Simulation summary

HfTi2Ru (space group P4/mmm) by r2SCAN+rVV10 -> formation energy -0.37 eV per atom
monoclinic HfPt2Ge3 (space group No. 6) by DFT-HSE06 -> formation energy -0.40 eV per atom